Calculated properties

r2SCAN meta-GGA run on double perovskite Ba2EuSbO6 finished: magnetic moment = 0.60 μB per atom